First-principles data

Task: estimate the B3LYP-D4/C-PCM with no outer waters result for [Zn(C2H2N3)(C2H3N3)(H2O)4]⁺ in aqueous solution (octahedral, singlet, ligand bound by 2 ring N, protonated at ring N; ligand, in any protonation state: 1,2,4-triazole).
Answer: shortest bond length from Zn to the ligand's ring N 2.054 Å, longest bond length from Zn to the ligand's ring N 2.122 Å, shortest Zn–Ow bond distance 2.184 angstrom and length of the longest zinc–water bond 2.197 angstrom